DFT results

Task: estimate the DFT-r2SCAN result for an O atom (neighbours Zn at 1.94 Å (which has 4 O), Zn at 2.04 Å (4 O), In at 2.17 Å (6 O), In at 2.45 Å (4 O); 3.85 Å from the defect) at an O vacancy (charge 0; the missing O was bonded to 1 In and 2 Zn; nearest metals Zn at 1.7 Å, In at 1.8 Å, Zn at 2.3 Å, Zn at 3.4 Å and Zn at 3.5 Å) in amorphous In-Zn oxide (In:Zn = 1:1) (remark: not checked against measurements; a learned potential made the glass; the structure isn't a minimum in HSE06; with the core hole its sign may differ).
Answer: ΔEB(O 1s, initial state) with respect to the pristine-film O average -0.28 eV and defect-induced initial-state shift in the O 1s binding energy of the same atom -0.38 eV

Task: estimate the DFT-r2SCAN result for an O atom (bonded to 2 In and 1 Zn; 2.90 Å from the defect) at an O vacancy holding one H (charge +1; as H on metal; the missing O was bonded to 4 Zn; nearest metals Zn at 1.9 Å, Zn at 2.0 Å, Zn at 2.1 Å, Zn at 2.7 Å and Zn at 3.4 Å) in amorphous In-Zn mixed oxide with a molar In-to-Zn ratio of 1:3 (remark: not checked against measurements; a learned potential made the glass; without the cell's charged background, about 0.2 eV higher per unit of positive charge; with the core hole its sign may differ).
Answer: ΔEB(O 1s, initial state) with respect to the pristine-film O average -0.17 eV and defect-induced initial-state shift in the O 1s binding energy of the same atom 0.05 eV

Q: What does DFT-r2SCAN give for an O atom (bonded to 4 Zn; 2.90 Å from the defect) at an O vacancy holding one H (charge -1; as H on metal; the missing O was bonded to 1 Ga and 3 Zn; nearest metals Ga at 1.7 Å, Zn at 1.8 Å, Zn at 2.3 Å, Zn at 2.6 Å and Zn at 3.1 Å) in amorphous Ga-Zn mixed oxide with a molar Ga-to-Zn ratio of 1:5 (remark: not checked against measurements; a learned potential made the glass; it may ionize in a larger cell; metals trap two of the electrons, and in HSE06 such forms are almost never as stable as charge +1; without the cell's charged background, about 0.2 eV higher per unit of positive charge; with the core hole its sign may differ)?
A: The ΔEB(O 1s, initial state) with respect to the pristine-film O average is -0.09 eV and the defect-induced initial-state shift in the O 1s binding energy of the same atom is -0.16 eV.

Q: What does DFT-r2SCAN give for an O atom (bonded to 2 In and 2 Ga; 2.68 Å from the defect) at an O vacancy holding two H (charge +2; as one H on metal and a hydroxyl; the missing O was bonded to 2 In and 2 Ga; nearest metals Ga at 1.7 Å, In at 2.3 Å, In at 2.4 Å, Ga at 2.6 Å and In at 3.5 Å) in In-Ga-Zn oxide (amorphous, 3:2:1 metal atomic ratio) (remark: not checked against measurements; a learned potential made the glass; without the cell's charged background, about 0.2 eV higher per unit of positive charge; with the core hole its sign may differ)?
A: The ΔEB(O 1s, initial state) with respect to the pristine-film O average is 0.46 eV and the defect-induced initial-state shift in the O 1s binding energy of the same atom is 0.10 eV.

Task: estimate the DFT-r2SCAN result for an O atom (bonded to 3 In and 1 Ga; to 2 In and 1 Ga without the defect; 3.63 Å from the defect) at an O vacancy with one H 3.6 Å away (charge -1; as H on metal; the missing O was bonded to 2 In and 1 Ga; the metals nearest to the vacant site are Zn at 1.5 Å, In at 1.9 Å, Zn at 2.1 Å, Zn at 2.6 Å and Ga at 3.0 Å) in amorphous InGaZnO4 (cooled at 270 K/ps) (remark: not checked against measurements; a learned potential made the glass; metals trap two of the electrons, and in HSE06 such forms are almost never as stable as charge +1; includes a lasting rearrangement of the glass; without the cell's charged background, about 0.2 eV higher per unit of positive charge; with the core hole its sign may differ).
Answer: ΔEB(O 1s, initial state) with respect to the pristine-film O average 0.31 eV and defect-induced initial-state shift in the O 1s binding energy of the same atom 0.16 eV

Task: estimate the DFT-r2SCAN result for an O atom (bonded to 3 Ga; 1.94 Å from the defect) at an O vacancy with one H 2.9 Å away (charge -1; as H on metal; the missing O was bonded to 3 Ga; the metals nearest to the vacant site are Ga at 1.6 Å, Ga at 1.6 Å, Ga at 2.1 Å, Ga at 3.4 Å and Ga at 3.4 Å) in amorphous Ga-Zn mixed oxide with a molar Ga-to-Zn ratio of 5:1 (remark: not checked against measurements; a learned potential made the glass; metals trap two of the electrons; without the cell's charged background, about 0.2 eV higher per unit of positive charge; with the core hole its sign may differ).
Answer: ΔEB(O 1s, initial state) with respect to the pristine-film O average -0.59 eV and defect-induced initial-state shift in the O 1s binding energy of the same atom -0.36 eV

Q: What does DFT-r2SCAN give for an O atom (bonded to 3 In and 1 Ga; 3.12 Å from the defect) at interstitial H (charge -1; as H on metal; nearest metals In at 1.8 Å, In at 1.9 Å, In at 2.9 Å, In at 3.0 Å and Ga at 3.7 Å) in amorphous In-Ga oxide (In:Ga = 2:1) (remark: not checked against measurements; a learned potential made the glass; usually not the lowest form at this charge; without the cell's charged background, about 0.2 eV higher per unit of positive charge; with the core hole its sign may differ)?
A: The ΔEB(O 1s, initial state) with respect to the pristine-film O average is 0.51 eV and the defect-induced initial-state shift in the O 1s binding energy of the same atom is 0.12 eV.

Task: estimate the DFT-r2SCAN result for an O atom (bonded to 3 Ga; 3.64 Å from the defect) at interstitial H (charge -1; as H on metal; nearest metals Zn at 1.6 Å, Zn at 2.0 Å, Zn at 3.2 Å, Ga at 3.2 Å and Zn at 3.5 Å) in amorphous Ga-Zn mixed oxide with a molar Ga-to-Zn ratio of 1:1 (remark: not checked against measurements; a learned potential made the glass; usually not the lowest form at this charge; without the cell's charged background, about 0.2 eV higher per unit of positive charge; with the core hole its sign may differ).
Answer: ΔEB(O 1s, initial state) with respect to the pristine-film O average 0.08 eV and defect-induced initial-state shift in the O 1s binding energy of the same atom 0.06 eV